HfNi4Al in F-43m
functional: r2SCAN meta-GGA
average volume of hafnium atoms by Bader partitioning: 13.1 Å³
average volume of nickel atoms by Bader partitioning: 13.1 Å³
average volume of aluminum atoms by Bader partitioning: 10.0 Å³

Cs2ThPu3O12 in R-3
functional: r2SCAN+U
principal EFG component V_zz at the Cs site: -0.91 ×10²¹ V/m²
Cs-site field-gradient asymmetry parameter: 0.00
size of the Cs NMR quadrupolar coupling C_Q: 0.075 MHz
highest pure quadrupole resonance frequency of cesium: 0.016 MHz
principal EFG component V_zz at the Th site: 2.41 ×10²¹ V/m²
Th-site field-gradient asymmetry parameter: 0.00

SrNb4O6 in P4/mmm
functional: r2SCAN meta-GGA
per-atom electron population of the occupied Nb(4d) states: 3.4
centre of gravity of the occupied Nb 4d states with respect to the Fermi energy: -3.95 eV
per-atom electron population of the occupied O(2p) states: 4.9
centre of gravity of the occupied O 2p states with respect to the Fermi energy: -6.25 eV

C12H19NO3 in P1
functional: r2SCAN+rVV10
per-atom electron population of the occupied C(2p) states: 2.8
band center ε_2p − E_VBM of occupied C states: -4.36 eV
per-atom electron population of the occupied H(1s) states: 0.6
band center ε_1s − E_VBM of occupied H states: -5.03 eV
per-atom electron population of the occupied O(2p) states: 4.7
band center ε_2p − E_VBM of occupied O states: -2.61 eV